{"formula": "thermal ALD cycle W(C₆H₆)₂ → purge → SiH₃CH₃ → purge for WSi₂ on Si-terminated WSi₂(112) of the tetragonal phase", "case": "doses: 10 Pa for 2 s then 100 Pa for 10 s, with 5 s purges", "xc": "a mean-field microkinetic model on rev-vdW-DF2 (worse than guessing on published processes)", "remark": "this model missed its lab check; the model has no sink for the precursor's carbon, so any that stays limits growth; saturation is unsure, as dense layers rebuild the surface; no growth of WSi2, with solid SiC favoured; that may be false, as this functional puts deposition too far uphill; the lack of growth may be false, as a ligand can't leave in the model", "net Si loading per cycle at T = 100 °C [atoms/nm²]": 0.00, "net W loading per cycle at T = 100 °C [atoms/nm²]": 0.00}
{"formula": "thermal ALD of TaSi2 on Si-terminated TaSi2(10-12) from Ta(CH3O)5, then Si3H8", "case": "doses: 10 Pa for 2 s then 100 Pa for 10 s, with 5 s purges", "xc": "a mean-field microkinetic model on optB88-vdW//rev-vdW-DF2 (worse than guessing on published processes)", "remark": "this model missed its lab check; growth from the precursor alone may be false; the model has no sink for the precursor's carbon, so any that stays limits growth; saturation is unsure, as dense layers rebuild the surface; no growth of TaSi2, with solid C favoured; that may be false, as this functional puts deposition too far uphill", "net Si loading per cycle at T = 200 °C [atoms/nm²]": 0.00, "net Ta loading per cycle at T = 200 °C [atoms/nm²]": 0.00, "net Si loading per cycle at T = 400 °C [atoms/nm²]": 0.059, "net Ta loading per cycle at T = 400 °C [atoms/nm²]": 0.030}
{"formula": "TiF₄/SiH₂I₂ thermal ALD process for TiSi₂ on Si-terminated TiSi₂(111) (C54 phase)", "case": "doses: 10 Pa for 2 s then 100 Pa for 10 s, with 5 s purges", "xc": "a mean-field microkinetic model on optB88-vdW//rev-vdW-DF2 (worse than guessing on published processes)", "remark": "this model missed its lab check; some by-products' volatility is assumed; saturation is unsure, as dense layers rebuild the surface; no growth of TiSi2; that may be false, as this functional puts deposition too far uphill", "net Si loading per cycle at T = 100 °C [atoms/nm²]": 0.014, "net Ti loading per cycle at T = 100 °C [atoms/nm²]": 0.0070}